PtSi (Pnma), N at a vacancy of Pt near Pt on Si's site by RPBE (remark: not checked against measurements; the crystal distorts easily, so it may depend on the cell; may not be converged with the cell's size; may depend on the cell's size) -> formation energy relative to that of off-center N on Si's site -1.04 eV